We ran r2SCAN+U on MnPdTeO$_{6}$ (space group #149) and found that its heat of formation is -1.22 eV per atom.

When YAsS (space group #62) is calculated with r2SCAN meta-GGA, the heat of formation is -1.70 eV per atom.